Computed values

AuMg5Y6 in Cmmm by r²SCAN -> V/N 26.7 A^3/atom
PdPt2Sc3 in P-3m1 by r²SCAN -> V/N 17.7 A^3/atom